Computed values

Crystal, Space group, Theory, K0 [GPa]
Sr₃SnSe₄, Cmmm, PBEsol, 48